Ge3IrSr (I4mm), (100)-oriented surface, t_film = 11.1 Å | r2SCAN+SOC | vacuum work function: 3.95 eV
Sr4Zn (I4/m) | PET-MAD-S 1.6 (machine-learned potential) | volume: 44.9 Å³/atom
WO2 (Fm-3m), (110) surface, 13.8 Å film | HSE12s | DOS within ~0.2 eV of E_F: 0.463 states/eV per atom
CaPd2PAs (I4mm), (100) surface, 6.3 Å film | rMS-RPBEl (remark: doubtful: it includes the strain energy of another functional's geometry) | surface energy per unit area: 0.82 J/m^2
nickel diphosphide (Pnnm), Co_Ni defect, 1 in every 8 substituted | MS1 | DOS within ~0.4 eV of E_F: 0.144 states/eV per atom
Hf2Si (I4/mcm), Zr substituting for Hf, 1 in 16 | HSE12s | DOS within ~0.4 eV of E_F: 0.324 states/eV per atom
S2Se3Sn6 (C2/m) | HSE06 (remark: doubtful: it includes the strain energy of another functional's geometry) | mixing energy relative to Sn6S5 and Sn6Se5 in the C2/m structure: -5.364 meV atom⁻¹
Co2LaRu (R3m), (11-20)-oriented surface, t_film = 8.3 Å | HSE06 | calculated energy gap: 0.00 eV
Co4Zn (I4/m), (100) surface, 8.3 Å film | HISS | calculated energy gap: 0.00 eV
Hf2S3Se5Zr2 (P1), Br_Se defect (site 4 of 5), 1 in every 10 substituted | r2SCAN+D3(BJ) | unit-cell parameter a: 3.705 angstrom | unit cell dimension b: 6.429 angstrom | unit-cell parameter c: 12.78 angstrom | avg. dopant–NN distance (3 neighbors): 2.789 angstrom | relative change in mean atomic volume: -0.269 %
SnSi3 (P-4m2), neutral Sn-on-Si antisite (site 3 of 5), 24-atom cell, Sn-rich | PBEsol | ΔE_f: 0.44 eV
Mo2Nb2W3 (R-3m), V_W[0] defect (next to 1 Mo, 3 Nb and 4 W), pure-element reservoirs, 28-atom supercell | PBEsol | ΔE_f: 4.21 eV